r2SCAN meta-GGA gives MgGa5N6 [P31m] a heat of formation of -0.55 eV/atom.

r2SCAN+U predicts that Cr2O3 [C2/m] has a heat of formation of -2.27 eV/atom. In experiments on Cr2O3 (eskolaite, R-3c), the formation enthalpy is -272.4 kcal/mol (298 K).

r2SCAN meta-GGA predicts that Ba2La2Nd2Mg3HfTa2O18 [P-1] has a heat of formation of -3.44 eV/atom.

r2SCAN meta-GGA predicts that Cs4HgGa12Sb6P4 [I-43m] has a heat of formation of -0.38 eV/atom.

r2SCAN meta-GGA gives HfAlSi [Cmcm] a heat of formation of -0.49 eV/atom.

r2SCAN meta-GGA predicts that PdGa2 [Fm-3m] has a heat of formation of -0.44 eV/atom.

r2SCAN meta-GGA predicts that Y2GaPb5 [P4/mmm] has a heat of formation of -0.37 eV/atom.

r2SCAN meta-GGA gives NaSi2 [P4132] a heat of formation of 0.10 eV/atom.